DFT results

orthorhombic MnCoB₂ (Pmn2₁) by PBEsol, at 300 K with vibrations -> atomic volume at room temperature with phonon contributions (PBEsol) 7.89 Å3/atom
(102̄) monoclinic ZnSc₈Hf₆N₁₅ surface (C2/m) by DFT-r2SCAN -> work function φ 2.04 eV